First-principles data

DFT (LDA) gives Cd2SeTe in Pmmn a DOS within ~0.2 eV of EF of 0.308 states/eV per atom.